First-principles data

Fe1 Si1, (110) film, with a thickness of about 14 Å
functional: DFT-r2SCAN
density of states within about 0.2 eV of the Fermi level: 0.287 states/eV per atom

Ta6VFe in I4/mmm, (100) surface, 4.5 Å film
functional: DFT-PBEsol
surface energy: 2.7 J/m2